DFT results

Formula  System  Method  Remark  Shortest bond from adsorbate Ir to surface Ir [Å]
(1,3-cyclohexadiene)(methylcyclopentadienyl)iridium adsorbed on Ir(111), with a quarter layer of O in fcc hollows (2×2)  adsorbed without dissociation, 0.98/nm²  rev-vdW-DF2  partly dissociated, with a bond stretched by over 18%; a bond of the surface opens  2.71